Simulation summary

| Compound | Space group | System | Method | Remark | Result |
|---|---|---|---|---|---|
| hydroxylated anatase TiO2(001), with 4.7 terminal OH per nm² | - | O atom (bonded to C, and to Ti of the surface; accepting an H bond from O) of intact adsorbed acetylacetone (enol), coverage 0.78 per nm² | r²SCAN on r²SCAN+rVV10 geometries | the real surface's full reconstruction is left out | net Bader charge of the oxygen atom in the ground state -1.23 e; QTAIM charge of O in the presence of the core hole, including the hole's charge -0.75 e; Bader electron gain ΔN of the adsorbate in response to core ionization (overestimates the transferred charge) 0.14 |
| SiC | P63mc | C vacancy at the C core of the basal 90° Shockley partial, 4H polytype, Burgers vector 1/3⟨1-100⟩, line along ⟨11-20⟩, glide plane (0001), core structure: glide set, with the single-period reconstruction, one defect per 12.3 Å of line | HSE06 on r²SCAN geometries | the same calculation in r2SCAN missed its lab check in Si; may include the metastable core's own relaxation | dislocation binding energy for a Fermi level 0.51 eV above the valence band maximum, positive if attractive 2.10 eV; dislocation binding energy for a Fermi level 2.61 eV above the valence band maximum, positive if attractive 4.20 eV |
| HfZrO4 | Pc | La–C complex (La_Zr–C_O), alloy with ordered site occupancies, energetically preferred defect structure taken separately for each charge | DD-r²SCAN | its two charges lie on unlike sites or axes; not checked against measurements | (0/+) thermodynamic transition level above the valence band edge 3.37 eV; dε(+1/0)/dP, referenced to the VBM -3 meV/GPa; pressure coefficient of the (+1/0) transition level relative to the conduction band, as depth below the CBM 16 meV/GPa |
| C substituting for O near the a-SiO2/a-InGaZnO4 interface | - | at a depth of 5.4 Å in amorphous InGaZnO4 from interface 1 | HSE06 hybrid DFT | one site in one model; shallow levels aren't counted; includes a wider rearrangement of the stack; a lower state of another sort isn't counted; its depth differs with its charge | stable defect charge at EF − EV = 0, with EV that of a-InGaZnO4 6 e; stable charge state at the CBM of amorphous InGaZnO4 4 e |
| sub-stoichiometric tetragonal Hf0.5Zr0.5O2 (P42/nmc) with 3.12% uncompensated vacancies on O sites | - | on a (001) polar-phase template at -2% epitaxial strain, in its own energetically favored orientation, one Hf16Zr16O62 quasirandom configuration | r2SCAN meta-GGA | not checked against measurements | pseudocubic short-axis length 4.951 Å; middle pseudocubic lattice parameter 5.156 Å; long-axis lattice parameter of the pseudocubic cell 5.221 Å |
| Ni(tmeda)Cl2 adsorbed on Al-terminated NiAl(100) | - | tmeda: tetramethylethylenediamine | rev-vdW-DF2 | some starts fell apart, so it may be short-lived | minimum adsorbate–surface Ni–Al distance 2.36 Å; minimum adsorbate–surface N–Al distance 2.25 Å; minimum adsorbate–surface Cl–Al distance 2.25 Å; nickel–nitrogen bond length in the adsorbate 2.16 Å; longest carbon-nitrogen bond length in the adsorbate 1.50 Å; d(C–C) in the adsorbate 1.52 Å |
| excess Ni atom in non-crystalline Si4O5N2 | - | in the +1 charge state, mean over the most stable site of each cell | r2SCAN meta-GGA | a learned potential made the glass | q_Bader(Ni) 0.68 e; total magnetic moment 1 μ_B |
| a-Ga-Zn-O (cation ratio Ga:Zn = 1:2) | - | O atom (bonded to 1 Ga and 2 Zn; to 2 Ga and 1 Zn without the defect; 3.71 Å from the defect) at interstitial H (charge -1; as a hydroxyl; nearest metals Zn at 2.3 Å, Zn at 2.4 Å, Zn at 2.4 Å, Zn at 2.7 Å and Ga at 2.9 Å) | HSE06 on r²SCAN geometries | such values missed their lab check; a learned potential made the glass; it may ionize in a larger cell; metals trap two of the electrons, and in HSE06 such forms are almost never as stable as charge +1; includes a lasting rearrangement of the glass | ¹⁷O quadrupolar coupling constant C_Q 4.86 MHz |
| α-cristobalite SiO2(101) with a single-silanol density of 4.9 nm⁻² | - | band of the antisymmetric C-H stretch of CH3 bonded to N (the 2nd highest in wavenumber of 3 such; 3 modes per cell) at the reacting site after the step Hf-O-H* + SiH(NMe2)3 → Hf-O-SiH(NMe2)2* + HNMe2 (earlier: HfCl4 binds at O-H and loses Cl as HCl, then H2O replaces the grafted group's Cl with OH, releasing HCl (three times)), cell covering 1.6 square nanometres | r²SCAN+rVV10 | not checked against measurements; the product may have lower forms | out-of-plane IR intensity per cell 18 km/mol |
| dissociation of adsorbed SiH2F into adsorbed SiHF and H on Pt(111) | - | - | optB88-vdW//rev-vdW-DF2 | the same calculation in rev-vdW-DF2 missed its lab check; the saddle is mainly another motion than the bond's breaking | transition-state energy relative to the adsorbed reactant 0.04 eV |
| adsorbed SiBr2CH3 on Sc–Si-terminated ScSi(010) (lattice constants ordered c < a < b) | - | - | r²SCAN+rVV10//rev-vdW-DF2 | the same calculation in rev-vdW-DF2 missed its lab check; some starts fell apart, so it may be short-lived | formation energy referenced to gas-phase CH4, SiH4, HBr and H2 -3.28 eV |
| monoclinic HfO2 | - | Sn–Ca complex (Sn_Hf–Ca_Hf), charge -1, spin 1/2, about C1 symmetry, nucleus: O with 1 O at 2.16 Å and 3 Hf at 2.16 to 2.18 Å, 2.16 Å from the atom with the most spin | r²SCAN on HSE06 geometries | this charge is never the stable one; in a test radical the isotropic part was over 25% off the all-electron value | a_iso(¹⁷O) -92.2 MHz; A_dip(¹⁷O) (A∥ = A_iso + 2A_dip) -77.4 MHz |
| reaction Al(hfac)(CH3)2* → Al(hfac)(CH3)* + CH3* on Rh(100) | - | hfac: hexafluoroacetylacetonate | optB88-vdW//rev-vdW-DF2 | this method puts whole depositions too far uphill | ΔE of reaction with adsorbates at infinite separation -0.70 eV |
| Ti(CH3)Cl3* → TiCl3* + CH3* on silicon-terminated C54-TiSi2(111) with 10.3 preadsorbed Cl/nm² | - | 1.36 nm² of surface per periodic cell | rev-vdW-DF2 | this method missed its lab check on clean surfaces' barriers; the surface itself rearranges; the layer rearranges into a lower form than its reference; it may split as it lands; the layer has a lower arrangement that the search missed; counts from the reactant's rearranged layer; may include a further rebuilding of the surface | transition-state energy relative to the adsorbed reactant 1.28 eV |
| short-circuited asymmetric capacitor of tetragonal PbTiO3 (001) (P4mm) on SrRuO3(001) with SrO termination, topped by Pd(001) | - | 17 cation layers ending in TiO2, cubic perovskite SrRuO3 and fcc Pd coherently strained to the film, ideal abrupt interfaces, single-domain, P ↓, layers numbered downward from the top | r²SCAN+rVV10 | not checked against measurements | average atoms-in-molecules (AIM) charge per cation in cation layer 7 2.31 e; average atoms-in-molecules (AIM) charge per cation in cation layer 8 1.43 e; average atoms-in-molecules (AIM) charge per cation in cation layer 9 2.31 e; average atoms-in-molecules (AIM) charge per cation in cation layer 10 1.43 e; average atoms-in-molecules (AIM) charge per cation in cation layer 11 2.31 e; average atoms-in-molecules (AIM) charge per cation in cation layer 12 1.43 e |
| clean monoclinic ZrO2(001) | - | ordered monolayer of the thiol C10H5F17S (R-SH → RS* + H*, R = 1H,1H,2H,2H-perfluorodecyl, H* on a surface anion), 3.73 molecules/nm², 1 per cell | optB88-vdW on rev-vdW-DF2 geometries | this kind of calculation missed its lab check; such changes were mostly too negative; the surface may rebuild to a lower form | coating-induced vacuum level shift without band bending 0.47 eV |
| HCOO on CO-precovered Ir(111) (3.9 CO/nm²) | - | 1.03 nm² of surface per periodic cell | RPBE//rev-vdW-DF2 | the same calculation in rev-vdW-DF2 missed its lab check on clean surfaces | formation energy referenced to gas-phase H2O, CH4 and H2 2.32 eV; change in adsorption energy relative to the clean surface (positive = weaker binding) 0.29 eV |
| InGaZnO4 | P2/m | Au on the Ga site, Ga and Zn ordered in rows, charge -1, spin 1/2, about Cs symmetry, nucleus: O with 2 Zn at 1.90 Å, 1 Ga at 1.94 Å and 1 Au at 2.35 Å, 2.35 Å from the atom with the most spin | PBEsol on HSE06 geometries | - | a_iso(¹⁷O) -29.0 MHz; A_dip(¹⁷O) (A∥ = A_iso + 2A_dip) -11.4 MHz; quadrupolar coupling constant χ of oxygen-17 0.65 MHz; N↑ − N↓ in the atom's Voronoi cell 0.071 electrons |
| amorphous 2:1:1 indium-gallium-zinc oxide | - | Ga atom (with a share of the trapped electrons; neighbours O at 1.84, 1.87 and 1.90 Å; nearest metal In at 2.65 Å; 1.56 Å from the defect) at an O vacancy with one H 2.6 Å away (charge -1; as H on metal; the missing O was bonded to 1 In, 1 Ga and 2 Zn; the metals nearest to the vacant site are Ga at 1.6 Å, In at 1.7 Å, Zn at 2.2 Å, Zn at 2.3 Å and Zn at 3.6 Å) | r²SCAN ΔSCF | not checked against measurements; a learned potential made the glass; metals trap two of the electrons, and in HSE06 such forms are almost never as stable as charge +1; without the cell's charged background, about 0.2 eV higher per unit of positive charge | ΔBE(Ga 2p) relative to the Ga mean in the defect-free film -0.49 eV |
| OH-terminated β-Ga2O3(010) with 5.8 terminal and 5.8 bridging hydroxyls per nm² | - | O atom (in C2H6GaO3; bonded to O and Ga, and to Ga of the surface) of the adsorbed product of the step O-GaMe2* + O3 → O-GaMe(OOOMe)* (earlier: GaMe3 binds at O-H and loses Me as CH4), adsorbed at a surface density of 0.73 × 10¹⁴ per cm² | HSE06 ΔSCF on r²SCAN+rVV10 geometries | not checked against measurements; the product may have lower forms | O 1s BE shift (reference: O attached to O in O3 vapor) -4.17 eV |
| diamond cubic Si | Fd-3m | Li–Pt complex (Li_i–Pt_Si), net spin moment: 0 μB for charge +1, 1 μB for charge 0 | HISS | the spin is unsure; such values missed their lab check | 0 K emission peak width (FWHM) for capture of a CBM electron by the +1 charge state 0.11 eV; luminescence band width at 0 K for capture of a hole by the defect with charge 0 0.12 eV |
| gaseous Mo(SiCl2I)I3 | - | - | ωB97M-V//ωB97X-D3(BJ) | the singlet is spin-contaminated, so the true gap may be twice this | energy of the singlet state with respect to the triplet state 30.5 kJ/mol |
| reaction NiCp(NO)* → Ni(cyclo[CCHCHCHCH])(NO)* + H* on Ni/Si-terminated NiSi(111) precovered with 7.8 Ni per nm² | - | 1.16 nm² of surface per periodic cell | r²SCAN+rVV10//rev-vdW-DF2 | the same calculation in rev-vdW-DF2 missed its lab check on clean surfaces' barriers | transition-state energy relative to the adsorbed reactant 0.76 eV; Ea,app (from the gas-phase reactant) -3.07 eV |
| chemisorbed H atom on cyclopentadienyl-modified Mo(321) (2.4 ligands/nm²) | - | 1.67 nm² of surface per periodic cell | optB88-vdW//rev-vdW-DF2 | the same calculation in rev-vdW-DF2 missed its lab check on clean surfaces; the layer has a lower arrangement that the search missed | formation energy with H2(g) as the reference state -0.66 eV |
| hydroxylated α-Al2O3(0001) slab bearing 15.3 bridging OH per square nanometer of surface | - | band of the rock of CH3 bonded to Al (mixed with the bend of OH bonded to two Al; the lower in wavenumber of 2 such; one mode per cell) at the reacting site after the step O-SiMe3* + AlMe3 → O-AlMe2* + SiMe4 (earlier: SiMe3(NMe2) binds at O-H and loses NMe2 as HNMe2), cell covering 1.4 square nanometres | r²SCAN+rVV10 | not checked against measurements; the product may have lower forms; less sure, as it couples to atoms that were held | out-of-plane IR intensity per cell 9.6 km/mol |
| Al3Sc | Pm-3m | Al substituting for Sc at the (111) antiphase boundary, shift vector (1/2)[1-10], taking its bulk site as zero | RPBE on rescaled r²SCAN geometries (VASP) | not checked against measurements; the reference site may not be converged | segregation energy at a site with 11 aluminum and 1 scandium neighbours, 1.2 Å from the fault centre -0.650 eV; E_seg (3.5 Å from the fault midplane, coordinated by 12 Al) -0.143 eV |
| an Al vacancy near the interface of Si3N4 on the polar faces of Al0.25Ga0.75N | - | 1.4 Å into the Al0.25Ga0.75N from interface 2, the N face, (000-1), of Al0.25Ga0.75N against Si3N4, at a site bonded to 4 N, Fermi level at the VBM of Al0.25Ga0.75N, against fcc Al | HSE06 hybrid DFT | one site in one model; includes a wider rearrangement of the stack; a hybrid's energy for a metal is a doubtful reference; not checked against measurements | defect formation energy in charge state +3 3.79 eV; defect formation energy in charge state +2 5.14 eV; defect formation energy in charge state +1 6.37 eV; defect formation energy in charge state -1 10.33 eV |
| amorphous 2:3:1 indium-gallium-zinc oxide | - | O atom (neighbours Ga at 1.86 Å (which has 5 O), Ga at 1.87 Å (4 O), Ga at 1.93 Å (5 O)), pristine structure from quench run 4 | LAK ΔSCF on r²SCAN geometries | not checked against measurements; a learned potential made the glass | ΔBE(O 1s) relative to the O mean in the defect-free film 0.91 eV |
| gaseous Se(OH) | - | name: hydroxoselenium | binary-encounter-Bethe (BEB) theory on G0W0 levels//ωB97X-D3(BJ) | not checked against measurements | electron energy at the ionization cross section maximum 69 eV |
| wurtzite Al0.75Sc0.25N co-doped with Zn (8.33% of cation sites) and Ti (8.33% of cation sites) | - | fully relaxed, one Al28Sc12Ti4Zn4N48 SQS, uniform switching through the layered hexagonal (P6_3/mmc) structure | HSE06 on r²SCAN+rVV10 geometries | - | calculated E_gap (at the transition state) 2.3 eV |
| a-In-Ga-O (cation ratio In:Ga = 2:1) | - | O atom (of a hydroxyl; neighbours In at 2.13 Å (which has 6 O), In at 2.29 Å (6 O), In at 2.31 Å (5 O); H at 0.989 Å; 0.99 Å from the defect) at interstitial H (charge +1; as a hydroxyl; nearest metals In at 2.3 Å, In at 2.6 Å, In at 2.7 Å, In at 2.7 Å and Ga at 3.0 Å), spectral broadening 1 eV, measured ZnO peak used as the energy calibration standard | r²SCAN with a full core hole | such values missed their lab check; a learned potential made the glass | oxygen K-edge photoabsorption onset (defined by σ reaching 0.25 Mb) 533.26 eV; intensity-weighted mean energy of the O K-edge absorption (528–548 eV) 539.66 eV; O K-edge NEXAFS peak position (1st of 3) 536.7 eV; O K-edge absorption peak energy (2nd of 3 peaks) 539.7 eV; O K-edge absorption peak energy (3rd of 3 peaks) 546.1 eV |
| a-Ga-Zn-O (cation ratio Ga:Zn = 1:1) | - | O atom (bonded to 1 Ga and 3 Zn; 3.48 Å from the defect) at interstitial H (charge -1; as H on metal; nearest metals Zn at 1.7 Å, Zn at 1.7 Å, Zn at 2.8 Å, Zn at 3.1 Å and Ga at 3.2 Å) | r2SCAN meta-GGA | not checked against measurements; a learned potential made the glass; usually not the lowest form at this charge; without the cell's charged background, about 0.2 eV higher per unit of positive charge; with the core hole its sign may differ | initial-state ΔBE(O 1s) vs. the O mean in the defect-free film 0.18 eV; initial-state oxygen 1s core-electron binding energy minus that of the same atom without the defect -0.11 eV |